DFT results

strontium bismuth gallium sulfide SrBiGaS4 (P2_1/m)
functional: r²SCAN+rVV10
formation energy: -1.14 eV/atom